We ran r²SCAN on Mg4TaNb3N8 (space group R-3m) and found that its nearest neighbours (Ta–N) is 2.15 Å, its nearest neighbours (Nb–N) is 2.17 Å and its nearest neighbours (Mg–N) is 2.20 Å.